Simulation summary

[LC-ωPBE-D3(BJ)/SMD//B3LYP-D4] aqueous cleavage of the Si-O bond of Si(OSi(OH)3)F2-OSi(OH)3 (a cluster model of SiO2) by water, neat H₂O, 3 added explicit H₂O, associative route other than the lowest-lying one located (remark: this method missed its lab check): Gibbs energy of activation at 25 °C taken as the largest increase from the reactants or any preceding minimum = 38.8 kJ/mol
[r2SCAN-D4/SMD//B3LYP-D4] aqueous-phase hydrolysis of the Ge-Sn linkage by water in the Ge(OH)3-SnH3 cluster representing GeSn, pure water, 3 explicit water molecules added, via the associative pathway (remark: this method missed its lab check): Gibbs energy of activation at 25 °C taken as the largest increase from the reactants or any preceding minimum = 116.0 kJ/mol, lg(k/s⁻¹) per bond from Eyring theory in pure H2O at 25 °C = -7.5
[r2SCAN-D4/SMD//B3LYP-D4] aqueous SiHF2-GeH3 + OH⁻ reaction (Si–Ge cleavage, SiGe cluster model), 3 additional explicit H₂O, etchant at 1 mol L⁻¹, associative reaction path (remark: this method missed its lab check; rough, as its top isn't a saddle; ωB97M-V's barriers for Ge and SiGe are far above those from measured etch rates): Gibbs energy of activation at 25 °C taken as the largest increase from the reactants or any preceding minimum = 36.0 kJ/mol, common logarithm of the transition-state theory (TST) rate per bond per second in 1 molar etchant at 25 °C = 6.5
[ωB97M-V/SMD//B3LYP-D4] aqueous cleavage of the Si-H bond of Si-H at a corner of a ten-atom cage cut from silicon and capped with H, as on a (111) face (a cluster model of silicon) by OH⁻, 3 additional explicit H₂O, etchant at 1 mol L⁻¹, associative reaction path (remark: this method missed its lab check): Gibbs energy of activation at 25 °C taken as the largest increase from the reactants or any preceding minimum = 98.5 kJ/mol, common logarithm of the transition-state theory (TST) rate per bond per second in 1 molar etchant at 25 °C = -4.5, log10 k_Eyring (second order, per bond, k in L mol⁻¹ s⁻¹, dilute limit, 25 °C) = -4.5
[ωB97M-V/SMD//B3LYP-D4] peracetic acid-mediated oxidation of the Si–H bond of Si(GeH3)(SiH3)(OH)-H (a molecular model of SiGe) in water, 3 further explicit waters, etchant at 1 mol/L, a second alternative to the lowest path found, one-step oxidation (remark: this method missed its lab check; probably too high, as this functional overestimates saddles with a long O-O bond): Gibbs energy of activation at 25 °C taken as the largest increase from the reactants or any preceding minimum = 130.5 kJ/mol
[ωB97M-V/SMD//B3LYP-D4] aqueous cleavage of the Sn-O bond of Sn(OH)3-OIn(OH)2(H2O) (a cluster model of an oxide of In, Ga, Zn or Sn, such as IGZO or ITO) by water, hydrolysis in pure water, 3 additional explicit water molecules (remark: this method missed its lab check; the metal has fewer neighbors than in many solids, so may react far more easily than its film; the metal may hold too few waters; ωB97M-V's barriers on metals are below measured ones; forms with a further bridge, which can be much lower, were left out): Gibbs energy of activation at 25 °C taken as the largest increase from the reactants or any preceding minimum = 51.4 kJ/mol, lg(k/s⁻¹) per bond from Eyring theory in pure H2O at 25 °C = 3.8
[ωB97M-V/SMD//B3LYP-D4] aqueous-phase Si–H scission by OH⁻ in the SiH(SiH3)2-H cluster model of Si, 4 additional explicit H₂O, etchant at 1 mol L⁻¹, associative reaction path (remark: this method missed its lab check): Gibbs energy of activation at 25 °C taken as the largest increase from the reactants or any preceding minimum = 69.2 kJ/mol, common logarithm of the transition-state theory (TST) rate per bond per second in 1 molar etchant at 25 °C = 0.7, log10 k_Eyring (second order, per bond, k in L mol⁻¹ s⁻¹, dilute limit, 25 °C) = 0.7
[PBE0-D3(BJ)/SMD//B3LYP-D4] aqueous-phase hydrolysis of the Ge-Si linkage by water in the Ge(GeH3)2(OH)-SiH3 cluster representing SiGe, extra explicit H2O: 3, medium: pure water, mechanism: direct with no adduct, not the lowest path found (remark: this method missed its lab check; rough, as a constrained structure stands in for a saddle; ωB97M-V's barriers for Ge and SiGe are far above those from measured etch rates): Gibbs energy of activation at 25 °C taken as the largest increase from the reactants or any preceding minimum = 161.7 kJ/mol
[LC-ωPBE-D3(BJ)/SMD//B3LYP-D4] the aqueous cleavage of the B-O bond of B(OH)2-OSi(OH)3 (a cluster model of borosilicate glass) by H2SO4, 3 further explicit waters, etchant at 1 mol/L, its parts already together, associative path (remark: this method missed its lab check): Gibbs energy of activation at 25 °C taken as the largest increase from the reactants or any preceding minimum = 61.9 kJ/mol, log10(k_Eyring/s⁻¹) per bond at 25 °C with 1 mol/L pre-associated etchant = 2.0
[ωB97M-V/C-PCM//B3LYP-D4] aqueous reaction in which the HO2⁻ anion oxidizes the germanium–silicon bond of the SiGe model cluster GeH(SiH3)(OH)-SiH3, 3 additional explicit water molecules, 1 M etchant, stepwise oxidation (remark: this method missed its lab check; ωB97M-V's barriers for Ge and SiGe are far above those from measured etch rates): Gibbs energy of activation at 25 °C taken as the largest increase from the reactants or any preceding minimum = 26.9 kJ/mol, common logarithm of the transition-state theory (TST) rate per bond per second in 1 molar etchant at 25 °C = 8.1
[ωB97M-V/SMD//B3LYP-D4] aqueous cleavage of the Si-Si bond of SiH2-SiH2 in the ring SiH2(SiH2)5 (a cluster model of amorphous silicon) by water, extra explicit H2O: 3, medium: pure water, mechanism: direct with no adduct, not the lowest path found (remark: this method missed its lab check; rough, as a constrained structure stands in for a saddle): Gibbs energy of activation at 25 °C taken as the largest increase from the reactants or any preceding minimum = 130.7 kJ/mol
[LC-ωPBE-D3(BJ)/SMD//B3LYP-D4] Si-Si scission by HF(aq) (Si model cluster: Si(SiH3)2(OH)-SiH3), 3 additional explicit H₂O, etchant at 1 mol L⁻¹, associative reaction path (remark: this method missed its lab check): Gibbs energy of activation at 25 °C taken as the largest increase from the reactants or any preceding minimum = 110.1 kJ/mol, common logarithm of the transition-state theory (TST) rate per bond per second in 1 molar etchant at 25 °C = -6.5
[ωB97M-V/C-PCM//B3LYP-D4] the aqueous cleavage of the Ge-O bond of Ge(OH)3-OGeH3 (a cluster model of GeO2) by water, 3 further explicit waters, in pure water, an alternative to the lowest path found, associative path (remark: this method missed its lab check): Gibbs energy of activation at 25 °C taken as the largest increase from the reactants or any preceding minimum = 76.7 kJ/mol
[LC-ωPBE-D3(BJ)/SMD//B3LYP-D4] aqueous cleavage of the Ti-N bond of Ti(OOH)(OH)2-NHTi(OH)3 (a cluster model of titanium nitride in peroxide) by HF2⁻, plus 3 explicit H2O, etchant conc. 1 M, route beginning with attachment of the incoming group to the metal (remark: this method missed its lab check; the metal has fewer neighbors than in many solids, so may react far more easily than its film; the metal may hold too few waters; ωB97M-V's barriers on metals are below measured ones; forms with a further bridge, which can be much lower, were left out): Gibbs energy of activation at 25 °C taken as the largest increase from the reactants or any preceding minimum = 30.2 kJ/mol, common logarithm of the transition-state theory (TST) rate per bond per second in 1 molar etchant at 25 °C = 7.5
[PBE0-D3(BJ)/SMD//B3LYP-D4] ethylenediamine-promoted Si–O bond hydrolysis of the SiO2 cluster model SiF3-OSiH3 in water, 3 additional explicit H₂O, etchant at 1 mol L⁻¹, associative reaction path (remark: this method missed its lab check; another path, with a much lower barrier, may be taken instead): Gibbs energy of activation at 25 °C taken as the largest increase from the reactants or any preceding minimum = 45.8 kJ/mol, common logarithm of the transition-state theory (TST) rate per bond per second in 1 molar etchant at 25 °C = 4.8
[r2SCAN-D4/SMD//B3LYP-D4] aqueous Si(OH)2F-OSiH3 + OH⁻ reaction (Si–O cleavage, SiO2 cluster model), no further explicit waters, etchant at 1 mol/L, associative path (remark: this method missed its lab check; with so few waters the separated reactants lie too high, so the etchant seems too reactive): Gibbs energy of activation at 25 °C taken as the largest increase from the reactants or any preceding minimum = 55.0 kJ/mol, common logarithm of the transition-state theory (TST) rate per bond per second in 1 molar etchant at 25 °C = 3.1
[r2SCAN-D4/SMD//B3LYP-D4] Si-O bond-breaking step in wet etching of low-k OSG (modeled by the Si(CH3)2(OH)-OSiH3 cluster) by HF plus H3O⁺ in water, adduct-free direct pathway, 1 M etchant as a preformed complex, 3 added explicit waters (remark: this method missed its lab check): Gibbs energy of activation at 25 °C taken as the largest increase from the reactants or any preceding minimum = 79.8 kJ/mol, log10(k_Eyring/s⁻¹) per bond at 25 °C with 1 mol/L pre-associated etchant = -1.2
[ωB97M-V/SMD//B3LYP-D4] oxidation of the Ge–Ge bond in the Ge model cluster GeH2(GeH3)-GeH3 by aqueous H2O2, microsolvated by 3 additional waters, 1 mol/L etchant, concerted oxidation (remark: this method missed its lab check; B3LYP-D4 and ωB97M-V disagree, so the saddle may be misplaced; probably too high, as this functional overestimates saddles with a long O-O bond; ωB97M-V's barriers for Ge and SiGe are far above those from measured etch rates): Gibbs energy of activation at 25 °C taken as the largest increase from the reactants or any preceding minimum = 179.5 kJ/mol, common logarithm of the transition-state theory (TST) rate per bond per second in 1 molar etchant at 25 °C = -18.7, log10 k_Eyring (second order, per bond, k in L mol⁻¹ s⁻¹, dilute limit, 25 °C) = -18.7
[LC-ωPBE-D3(BJ)/SMD//B3LYP-D4] the aqueous cleavage of the Si-Si bond of Si(SiH3)2(OH)-SiH3 (a cluster model of silicon) by HF2⁻, 4 further explicit waters, etchant at 1 mol/L, an alternative to the lowest path found, associative path (remark: this method missed its lab check): Gibbs energy of activation at 25 °C taken as the largest increase from the reactants or any preceding minimum = 93.8 kJ/mol
[r2SCAN-D4/SMD//B3LYP-D4] reaction of H3O⁺(aq) with the SiCN model cluster Si(OH)3-NHSi(CH3)3 that hydrolyzes the Si–N bond, 3 additional explicit H₂O, etchant at 1 mol L⁻¹, associative reaction path (remark: this method missed its lab check; ωB97M-V's Si-N barriers are far below those from measured etch rates): Gibbs energy of activation at 25 °C taken as the largest increase from the reactants or any preceding minimum = 32.5 kJ/mol, common logarithm of the transition-state theory (TST) rate per bond per second in 1 molar etchant at 25 °C = 7.1
[ωB97M-V/SMD//B3LYP-D4] aqueous cleavage of the Si-O bond of Si(OH)2-O in the ring Si(OH)2O(SiH2O)3 (a cluster model of SiO2) by HF, 3 additional explicit H₂O, etchant at 1 mol L⁻¹, associative reaction path (remark: this method missed its lab check): Gibbs energy of activation at 25 °C taken as the largest increase from the reactants or any preceding minimum = 55.4 kJ/mol, common logarithm of the transition-state theory (TST) rate per bond per second in 1 molar etchant at 25 °C = 3.1, log10 k_Eyring (second order, per bond, k in L mol⁻¹ s⁻¹, dilute limit, 25 °C) = 3.1
[DLPNO-CCSD(T)/CBS//B3LYP-D4 plus ωB97M-V/SMD solvation] aqueous cleavage of the Si-C bond of Si(OH)3-CH=CH2 (a cluster model of a low-k film, as made or after a plasma) by HF, with 3 extra explicit water molecules and 1 M etchant, via a direct route with no adduct, other than the lowest route identified (remark: this method missed its lab check): Gibbs energy of activation at 25 °C taken as the largest increase from the reactants or any preceding minimum = 166.3 kJ/mol
[r2SCAN-D4/SMD//B3LYP-D4] aqueous reaction GeH3-OH + HCl (Ge-O bond cleavage), 3 extra waters included explicitly, relative to the preassociated etchant at 1 M, direct path without adduct, other than the lowest found (remark: this method missed its lab check): Gibbs energy of activation at 25 °C taken as the largest increase from the reactants or any preceding minimum = 39.1 kJ/mol
[LC-ωPBE-D3(BJ)/SMD//B3LYP-D4] ethylenediamine-assisted hydrolysis of the Si–N bond in the silicon nitride cluster model SiF3-N(SiH3)2 in aqueous solution, plus 3 explicit H2O, etchant conc. 1 M, proceeding associatively on a path other than the lowest found (remark: this method missed its lab check; ωB97M-V's Si-N barriers are far below those from measured etch rates): Gibbs energy of activation at 25 °C taken as the largest increase from the reactants or any preceding minimum = 40.4 kJ/mol
[LC-ωPBE-D3(BJ)/SMD//B3LYP-D4] the aqueous cleavage of the Si-N bond of SiF2-NH in the ring SiF2NH(SiH2NH)2 (a cluster model of silicon nitride) by F⁻, 3 further explicit waters, etchant at 1 mol/L, an alternative to the lowest path found, associative path (remark: this method missed its lab check; ωB97M-V's Si-N barriers are far below those from measured etch rates): Gibbs energy of activation at 25 °C taken as the largest increase from the reactants or any preceding minimum = 76.5 kJ/mol
[r2SCAN-D4/SMD//B3LYP-D4] reaction in which H2O2 in water oxidizes the silicon–germanium bond of the SiGe model cluster Si(GeH3)F2-GeH3, 3 additional explicit water molecules, 1 M etchant, stepwise oxidation (remark: this method missed its lab check; ωB97M-V's barriers for Ge and SiGe are far above those from measured etch rates): Gibbs energy of activation at 25 °C taken as the largest increase from the reactants or any preceding minimum = 27.6 kJ/mol, common logarithm of the transition-state theory (TST) rate per bond per second in 1 molar etchant at 25 °C = 8.0
[LC-ωPBE-D3(BJ)/SMD//B3LYP-D4] aqueous-phase H2O2 oxidation of the SiHF2-SiH3 cluster model of Si at its Si-Si bond, 3 additional explicit water molecules, 1 M etchant, stepwise oxidation (remark: this method missed its lab check): Gibbs energy of activation at 25 °C taken as the largest increase from the reactants or any preceding minimum = 76.2 kJ/mol, common logarithm of the transition-state theory (TST) rate per bond per second in 1 molar etchant at 25 °C = -0.6
[PBE0-D3(BJ)/SMD//B3LYP-D4] aqueous-phase Si–H scission by NH2O⁻ in the Si(SiH3)3-H cluster model of Si, 3 additional explicit H₂O, etchant at 1 mol L⁻¹, associative reaction path (remark: this method missed its lab check): Gibbs energy of activation at 25 °C taken as the largest increase from the reactants or any preceding minimum = 79.5 kJ/mol, common logarithm of the transition-state theory (TST) rate per bond per second in 1 molar etchant at 25 °C = -1.1
[r2SCAN-D4/SMD//B3LYP-D4] wet-chemical Si-Si bond oxidation by aqueous peracetic acid in a SiH(SiH3)2-SiH3 cluster representing silicon, microsolvated by 3 additional waters, 1 mol/L etchant, concerted oxidation (remark: this method missed its lab check): Gibbs energy of activation at 25 °C taken as the largest increase from the reactants or any preceding minimum = 67.4 kJ/mol, common logarithm of the transition-state theory (TST) rate per bond per second in 1 molar etchant at 25 °C = 1.0
[ωB97M-V/SMD//B3LYP-D4] F⁻-assisted aqueous reaction Si(OH)3-NH2 + H2O (Si–N cleavage, silicon nitride cluster model), 3 additional explicit H₂O, etchant at 1 mol L⁻¹, associative reaction path (remark: this method missed its lab check; a lower path may exist; ωB97M-V's Si-N barriers are far below those from measured etch rates): Gibbs energy of activation at 25 °C taken as the largest increase from the reactants or any preceding minimum = 58.3 kJ/mol, common logarithm of the transition-state theory (TST) rate per bond per second in 1 molar etchant at 25 °C = 2.6, log10 k_Eyring (second order, per bond, k in L mol⁻¹ s⁻¹, dilute limit, 25 °C) = 2.6
[r2SCAN-D4/SMD//B3LYP-D4] aqueous cleavage of the Zn-O bond of Zn(OH)(H2O)2-OZn(OH)(H2O)2 (a cluster model of an oxide of In, Ga, Zn or Sn, such as IGZO or ITO) by NH2OH (by its O), plus 3 explicit H2O, etchant conc. 1 M, route beginning with attachment of the incoming group to the metal (remark: this method missed its lab check; the metal has fewer neighbors than in many solids, so may react far more easily than its film; the metal may hold too few waters; ωB97M-V's barriers on metals are below measured ones; forms with a further bridge, which can be much lower, were left out): Gibbs energy of activation at 25 °C taken as the largest increase from the reactants or any preceding minimum on or off the reaction path = 37.5 kJ/mol, common logarithm of the transition-state theory (TST) rate per bond per second in 1 molar etchant at 25 °C = 6.2
[ωB97M-V/SMD//B3LYP-D4] aqueous Al(OH)2(H2O)-OAl(OH)2(H2O) + H2PO4⁻ reaction (Al–O cleavage, Al2O3 cluster model), plus 3 explicit H2O, etchant conc. 1 M, route beginning with attachment of the incoming group to the metal (remark: this method missed its lab check; the metal has fewer neighbors than in many solids, so may react far more easily than its film; the metal may hold too few waters; ωB97M-V's barriers on metals are below measured ones; forms with a further bridge, which can be much lower, were left out): Gibbs energy of activation at 25 °C taken as the largest increase from the reactants or any preceding minimum = 39.2 kJ/mol, common logarithm of the transition-state theory (TST) rate per bond per second in 1 molar etchant at 25 °C = 5.9